Simulation summary

| Formula | Symmetry | System | Functional | Calculated bandgap energy [eV] |
|---|---|---|---|---|
| La3Au3Bi4 | I-43d | at 1 GPa | HSE | 0.78 |